First-principles data

- CoSi2 [Fm-3m], unsupported 1.13-nm-thick nanosheet with (110) faces, made, 6-layer slab: DFT (r2SCAN) (remark: not checked against measurements) formation energy per atom relative to the parent bulk crystal at 0 K 0.267 eV/atom, excess energy normalized by the nominal surface area at 0 K 1.93 J/m2
- NbAs [I41md], free-standing [110] NW (diameter 0.8 nm), Nb7As7 per period, 14 atoms in total: DFT (r2SCAN) (remark: not checked against measurements; partly reconstructed from the ideal cut) formation energy per atom relative to the parent bulk crystal at 0 K 0.776 eV/atom, excess energy normalized by the nominal surface area at 0 K 1.41 J/m2
- Co [Fm-3m], free-standing [110] NW (diameter 0.61 nm), periodic cell containing 7 atoms: DFT-PBEsol (remark: not checked against measurements) formation energy per atom relative to the parent bulk crystal at 0 K 1.290 eV/atom, excess energy normalized by the nominal surface area at 0 K 3.06 J/m2
- TiSi2 [Fddd], free-standing [100] NW (diameter 0.75 nm), axes chosen so that a < b < c, 15-atom Ti5Si10 repeat unit: DFT (r2SCAN) (remark: not checked against measurements; partly reconstructed from the ideal cut) formation energy per atom relative to the parent bulk crystal at 0 K 0.821 eV/atom, excess energy normalized by the nominal surface area at 0 K 1.76 J/m2
- Nb [Im-3m], unsupported 0.47-nm-thick nanosheet with (110) faces, made, 2-layer slab: RPBE on rescaled r2SCAN geometries (remark: not checked against measurements) formation energy per atom relative to the parent bulk crystal at 0 K 0.957 eV/atom, excess energy normalized by the nominal surface area at 0 K 1.94 J/m2
- NiSi2 [Fm-3m], unsupported 4.97-nm-thick nanosheet with (111) faces, made, 48-atomic-layer slab, Si-terminated on both sides, unrelaxed spacing of 0.78 Å to the subsurface Ni layer: PBEsol on rescaled r2SCAN geometries (remark: not checked against measurements) formation energy per atom relative to the parent bulk crystal at 0 K 0.040 eV/atom, excess energy normalized by the nominal surface area at 0 K 1.23 J/m2
- Os [P63/mmc], free-standing 0.41 nm thick (11-20) film, 3 atomic layers: DFT (r2SCAN) (remark: not checked against measurements; magnetic here, unlike the bulk, perhaps spuriously) formation energy per atom relative to the parent bulk crystal at 0 K 1.668 eV/atom, excess energy normalized by the nominal surface area at 0 K 3.91 J/m2
- WSi2 [I4/mmm], free-standing 1.36 nm thick (110) film, 6 atomic layers: PBEsol on rescaled r2SCAN geometries (remark: not checked against measurements) formation energy per atom relative to the parent bulk crystal at 0 K 0.315 eV/atom, excess energy normalized by the nominal surface area at 0 K 2.57 J/m2
- WC [P-6m2], free-standing [2-1-10] NW (diameter 1.09 nm), W13C13 per period, 26 atoms in total: DFT (r2SCAN) (remark: not checked against measurements; magnetic here, unlike the bulk, perhaps spuriously) formation energy per atom relative to the parent bulk crystal at 0 K 0.990 eV/atom, excess energy normalized by the nominal surface area at 0 K 4.13 J/m2
- W [Im-3m], free-standing [100] NW (diameter 1.7 nm), periodic cell containing 45 atoms: PBEsol on rescaled r2SCAN geometries (remark: not checked against measurements) formation energy per atom relative to the parent bulk crystal at 0 K 0.921 eV/atom, excess energy normalized by the nominal surface area at 0 K 3.96 J/m2
- CoAl [Pm-3m], free-standing 2.96 nm thick (100) film, 21 atomic layers, both faces Al-terminated: r2SCAN on rescaled PBEsol geometries (remark: not checked against measurements) excess energy with respect to bulk at 0 K with metallic aluminum as the reference for surplus atoms 0.062 eV/atom, surface energy per nominal area at 0 K (excess atoms referenced to Al metal) 1.30 J/m2
- Ru [P63/mmc], free-standing [10-10] NW (diameter 0.61 nm), periodic cell containing 10 atoms: PBEsol on rescaled r2SCAN geometries (remark: not checked against measurements) formation energy per atom relative to the parent bulk crystal at 0 K 2.015 eV/atom, excess energy normalized by the nominal surface area at 0 K 3.65 J/m2
- RhSi [Pnma], free-standing [001] NW (diameter 0.47 nm), Rh4Si4 per period, 8 atoms in total: DFT (r2SCAN) (remark: not checked against measurements; partly reconstructed from the ideal cut) formation energy per atom relative to the parent bulk crystal at 0 K 1.560 eV/atom, excess energy normalized by the nominal surface area at 0 K 2.13 J/m2
- Mo [Im-3m], unsupported 0.18-nm-thick nanosheet with (111) faces, made, 2-layer slab: RPBE on rescaled r2SCAN geometries (remark: not checked against measurements) formation energy per atom relative to the parent bulk crystal at 0 K 3.199 eV/atom, excess energy normalized by the nominal surface area at 0 K 2.94 J/m2
- ZrN [Fm-3m], unsupported 0.49-nm-thick nanosheet with (110) faces, made, 3-layer slab: RPBE on rescaled r2SCAN geometries (remark: not checked against measurements) formation energy per atom relative to the parent bulk crystal at 0 K 0.759 eV/atom, excess energy normalized by the nominal surface area at 0 K 2.42 J/m2
- Ta [Im-3m], unsupported 0.7-nm-thick nanosheet with (110) faces, made, 3-layer slab: RPBE on rescaled r2SCAN geometries (remark: not checked against measurements) formation energy per atom relative to the parent bulk crystal at 0 K 0.736 eV/atom, excess energy normalized by the nominal surface area at 0 K 2.24 J/m2